rVV10 predicts that In3Te4 in R-3m (+1.5% uniaxial strain along [0001]) has a volume per atom of 32.7 Å³ per atom.

r2SCAN predicts that Pd6AuLi in P4/mmm has a single-crystal elastic constant C33 of 184.0 GPa, a single-crystal elastic constant C44 of 65.08 GPa, a ν (Hill average) of 0.366, a longitudinal wave speed cL in a polycrystal of 4.268 km/s, an aggregate shear-wave velocity VS of 1.959 km/s and an elastic Debye temperature θD of 267.2 K.

GFN1-xTB (tight binding) predicts that ordered Hf0.25Ti0.75O2 in Immm (remark: doubtful) has an electron effective mass m* of 1.97 mₑ.

PBEsol predicts that SrPdIrAl5 in Imm2 has an elastic Debye temperature θD of 334.9 K.

r2SCAN predicts that InGa2BP4 in Imm2 has a heat of formation of -0.24 eV/atom.

SG4 predicts that Zn3SnPb2As3Sb3 in Cm has a heat of formation of 0.08 eV/atom.

r2SCAN gives MnNi6Zn in P-6m2 (-2.4% uniaxial deformation along [1-100]) an average transverse strain of 0.761 %.

BLYP predicts that Sc3RuIr2Al3 in P-62m (-1.2% uniaxial deformation along [0001]) (remark: doubtful) has a density of states within about 0.2 eV of the Fermi energy of 0.788 states/eV per atom.

r2SCAN predicts that LiMgSc8Cu2Zn4 in P2/m has a ρ of 4.285 g/cm³, a mean NN distance of 2.812 angstrom, a lattice constant a of 8.206 angstrom, a lattice constant b of 4.749 angstrom, a c-axis lattice parameter of 8.225 angstrom and a β (conventional cell) of 109.5 degrees.

MACE-MPA-0 (machine-learned potential) predicts that ordered MgAuAs0.5Sb0.5 in P3m1 has a lowest q = 0 optical phonon frequency ν_opt (minus sign if imaginary) of 33.70 cm⁻¹.

PET-OMat-S (machine-learned potential) gives Li4MnVAs3O12 in P1 an isotropic shear modulus μ (Hill approximation) of 34.55 GPa, a VRH-averaged elastic modulus E of 89.03 GPa, a ν (Hill average) of 0.288, a longitudinal wave speed cL in a polycrystal of 5.837 km/s, an aggregate shear-wave velocity VS of 3.183 km/s and an elastic Debye temperature θD of 452.3 K.

HSE06 gives Ba2Y2O5 in P4/mmm a heat of formation of -3.19 eV/atom.

PBEsol gives CdPd5Zn2 in I4/mmm a density of states within about 0.4 eV of the Fermi energy of 0.360 states/eV per atom.

PBEsol gives Mn4Pd8MgGaBi2 in C2/m a lowest q = 0 optical phonon frequency ν_opt (minus sign if imaginary) of 41.99 cm⁻¹.

HSE06 gives LaMn2 in Fd-3m (at the lattice parameters of LaAl2) a net magnetization of 2.52 μ_B/atom.

HSE06+D3 gives MgV2O2F8 in C2/m (+2% biaxial strain in the (001) plane) a calculated band gap of 5.48 eV.